[HSE] Ir2Si (Pnma), (010) surface, film 8.0 angstroms in thickness: calculated E_gap = 0.00 eV